Ag2TeI4 (I4/m) / r2SCAN+rVV10 (remark: doubtful) / hole effective mass (harmonic mean over directions) 2.468 m_0
Li2HfZr3N6 (Cm) / r2SCAN meta-GGA (remark: doubtful) / hole effective mass (harmonic mean over directions) 0.800 m_0